DFT results

## F4 Na2 Zn1 (Pbca), substitutional Ca on the Na site
r²SCAN, against HSE06's band edges results
dopant donor ionisation energy from the conduction-band edge: 1.26 eV
depth ΔE of the deepest defect level from the closer of Ec and Ev: 1.26 eV